IrSbS [P21/c]; r2SCAN shifted to the HSE06 gap; theoretical onset energy in excess of the band gap E_g: 0.68 eV; direct absorption onset at α = 10 μm⁻¹: 2.46 eV; absorption coefficient at 589 nm from direct transitions: 1.5 per μm; ideal solar conversion efficiency of a 0.5 micron thick PV cell without phonon-assisted absorption: 13.9 %
HoIrGe2 [Immm]; r²SCAN; imaginary dielectric function ε_2 (interband only) at 0.5 eV: 46; imaginary dielectric function ε_2 (interband only) at 0.75 eV: 27; imaginary dielectric function ε_2 (interband only) at 1 eV: 23; imaginary dielectric function ε_2 (interband only) at 1.25 eV: 19; imaginary dielectric function ε_2 (interband only) at 1.5 eV: 15; imaginary dielectric function ε_2 (interband only) at 2 eV: 14
monoclinic Ca3CuNi2P4O16 [C2/c]; r2SCAN+U; O 2p PDOS per atom integrated over occupied states: 5.1; occupied O 2p band centre relative to the VBM: -3.00 eV
AgNbF6 [P-31c]; r²SCAN; B/G: 2.07; speed of sound (longitudinal): 2.00 km/s; shear wave velocity: 1.09 km/s; v_m: 1.21 km/s; Debye temperature T_D: 142 K; κ_L,min: 0.36 W/m·K
cubic Tl3U [Pm-3m]; r²SCAN; largest sphere-integrated spin magnetic moment: 2.75 μ_B [experiment: ordered moment 1.6 μB (AuCu3 type, for U, 4.2 K, neutron diffraction)]
orthorhombic PaSr2S4 [Pbam]; r2SCAN+rVV10; average QTAIM charge of Sr: 1.54 e; average QTAIM charge of Pa: 2.26 e; average QTAIM charge of S: -1.33 e
orthorhombic In9Ni4Gd11 [Cmmm]; r²SCAN; average QTAIM charge of Gd: 1.27 e; average QTAIM charge of Ni: -1.23 e; average QTAIM charge of In: -1.00 e
Ca3Mg2Cu4 [C2/m]; r²SCAN; product of resistivity and electron mean free path along the least favourable axis: 23.5 ×10⁻¹⁶ Ω m²